First-principles data

- wurtzite AlN (P63mc), C on N's site next to Y on Al's site, charge +3, C1 symmetry: PBEsol at r²SCAN's lattice (remark: the structure may be metastable in r2SCAN) bond length C-N (at the defect) 1.394 Å
- BN (F-43m), C on B's site next to a vacancy of B, charge 0, Cs symmetry: HSE06 at r²SCAN's lattice bond length C-N (the shortest at the defect) 1.405 Å
- hydroxylated α-Al2O3(0001) termination with 15.3 μ-OH/nm², C atom (bonded to N and 3 C) of intact adsorbed Ta(NtBu)(NMe2)3, adsorption density 0.73 nm⁻²: r²SCAN+rVV10 bond length C-N 1.45 Å, shortest bond length C-C 1.53 Å, longest bond length C-C 1.54 Å, height above the adsorbate-free surface's top heavy atom 3.5 Å
- Cu(111) (clean surface), C atom (bonded to N and 3 C; one of 2 alike) of intact adsorbed Mo(NtBu)2(NMe2)2, adsorption density 0.67 nm⁻²: r²SCAN+rVV10 bond length C-N 1.47 Å, bond length C-C 1.53 Å, height above the adsorbate-free surface's top heavy atom 3.4 Å